Simulation summary

compound  space group  case  theory  remark  result
rutile TiO2  -  (111) film strained 25% of the way to the lattice of RhO2, space group C2/m, the ideal rutile cell's axes a ≤ b  r²SCAN+rVV10  this method missed its lab check; its symmetry isn't settled; r2SCAN+rVV10 missed a lab check of how strain shifts anatase's soft mode; undoped rutile TiO2 comes out much too soft  soft-mode frequency ωs in the a direction 103 1/cm; soft phonon frequency for polarization along b 103 1/cm; soft TO mode frequency for E ∥ c 80 1/cm; fractional soft-mode contribution to ε_ion along a 0.60; ratio of the soft-mode dielectric strength to the ionic permittivity along b 0.60; soft-mode dielectric strength normalised to the sum over all polar phonons (E ∥ c) 0.28
amorphous In-Ga-Zn oxide (In:Ga:Zn = 1:3:2)  -  O atom (bonded to 1 In and 2 Ga; 2.86 Å from the defect) at an O vacancy (charge +2; the missing O was bonded to 2 In, 1 Ga and 1 Zn; nearest metals Ga at 2.1 Å, In at 2.3 Å, Zn at 2.5 Å, In at 2.7 Å and Ga at 3.6 Å)  LAK on r²SCAN geometries  such values missed their lab check; a learned potential made the glass; includes a lasting rearrangement of the glass  ¹⁷O NMR quadrupolar coupling parameter C_Q 4.49 MHz
MoOCl4 adsorbed on dried amorphous SiO2, with strained, exposed Si and 1.4 free OH per nm²  -  coverage 0.69 per nm², intact  ωB97M-V//r²SCAN+rVV10  the same calculation in r2SCAN+rVV10 missed its lab check; one small patch, and a learned potential made the glass; the surface is metastable, as it has a lower form; at best metastable, as a reacted form is lower in r2SCAN+rVV10  adsorbate binding energy Eb (more negative = stronger binding) -0.88 eV
amorphous InGaZnO4 (cooled at 270 K/ps)  -  O atom (bonded to 3 Ga; 3.15 Å from the defect) at interstitial H (charge -1; as H on metal; nearest metals Zn at 1.7 Å, In at 1.9 Å, Ga at 2.9 Å, In at 3.1 Å and Ga at 3.5 Å)  r²SCAN  not checked against measurements; a learned potential made the glass; usually not the lowest form at this charge; includes a lasting rearrangement of the glass; without the cell's charged background, about 0.2 eV higher per unit of positive charge; with the core hole its sign may differ  initial-state ΔBE(O 1s) vs. the O mean in the defect-free film 0.52 eV; initial-state chemical shift of the O 1s XPS binding energy from the same atom's defect-free value -0.06 eV
hydrogenated amorphous silicon carbon nitride (SiCN:H) with 39 at.% H (model composition Si36N22C28H54)  -  reaction Si-C + H2 → Si-H + H-C of one molecule with one Si-C bond, molecule alongside but not yet reacted, at one 1.92 Å bond between the attacked Si (bonded to 2 N, 2 C) and the leaving C (bonded to 1 H, 3 Si, at 93°, 102° and 146° to the bond), selected for its low transition state  r²SCAN+rVV10  the glass is a bond-switching model  Si···C separation of the attacked centre and the leaving atom 1.92 Å; Si–H attack distance (target atom to the attacking atom of the molecule) 3.61 Å; r(attacking H···transferred H) 0.75 Å; separation between the departing carbon and the hydrogen being transferred 3.67 Å
gas-phase dissociative electron attachment e⁻ + AlCl2(OtBu) → AlCl2⁻ + OtBu  -  -  r²SCAN-D4//ωB97X-D3(BJ)  not checked against measurements  reaction threshold energy from thermochemistry at 0 K 2.58 eV
ruthenium aluminide  Pm-3m, #221  step (edge ∥ [010]) on the (100) surface (Al termination), unreconstructed, one layer high, from the vicinal (501) surface with terraces 14.9 Å wide, second lowest-energy edge termination in PBEsol at midway chemical potentials, whose least coordinated atom is Al with 8 neighbours, with 0.5 fewer Al atoms per period than the crystal and its terraces would have  LDA on rescaled PBEsol geometries  such dipoles came out smaller than the few measured ones  dipole moment per step-edge period μ_step (positive for a work function decrease) -0.645 D
clean (110) facet of Mo  -  reaction Mo-[C3H7Si]* + MoCl5 → Mo-MoCl4* + [C3H7Si]Cl at a full inhibitor layer of trichloro(propyl)silane (bound by Si(nPr)Cl3 → SiC3H7* + 3 Cl*; 2.0 per nm²), 1.54 nm² periodic slab model  r²SCAN+rVV10  not checked against measurements; a higher saddle may lie on the way; from a constrained structure, not a true saddle  apparent activation energy relative to the separated reactants -0.89 eV; activation energy from the adsorbed state 1.45 eV
monoclinic Ga2O3 (β phase, C2/m) with a substitutional Ta density of 6.3×10²⁰/cm³ (1.67% of the Ga lattice sites)  -  r2SCAN cell dimensions of the dopant-free crystal, periodic neutral dopants on 6-coordinate sites with O ligands, spin-orbit effects excluded  LAK on r²SCAN geometries  not checked against measurements; one dopant per cell can't show mixed charge states  ratio of free-electron concentration to dopant concentration 1
amorphous In-Ga-Zn-O (In:Ga:Zn = 5:1:6)  -  Zn atom (bonded to 3 O; to 4 O without the defect; 1.83 Å from the defect) at an O vacancy (charge 0; the missing O was bonded to 2 In and 2 Zn; nearest metals In at 1.6 Å, Zn at 1.8 Å, Zn at 2.1 Å, In at 2.3 Å and Ga at 3.7 Å)  r²SCAN  such values missed their lab check; a learned potential made the glass; the sign means little, as η is near 1  zinc-67 quadrupolar coupling C_Q 27.5 MHz; electric field gradient asymmetry parameter 0.91
layered hexagonal phase of GaN containing zinc at 12.5% and hafnium at 12.5% of the cation sites, constrained to stay flat  -  no applied stress, one SQS realization with cell contents Ga36Zn6Hf6N48  HSE06 on r²SCAN+rVV10 geometries  not checked against measurements  relative energy (wurtzite phase = 0) 313.7 meV per formula unit
gas-phase ion-pair dissociation e⁻ + GaClBr → GaBr⁺ + Cl⁻ + e⁻  -  -  B2GP-PLYP-D3(BJ)//ωB97X-D3(BJ)  not checked against measurements  reaction threshold energy from thermochemistry at 0 K 8.09 eV